We ran r²SCAN on Mg2CdZn3Se6 [P3m1] (remark: without LO-TO splitting) and found that its ω_max(Γ) is 332 cm-1.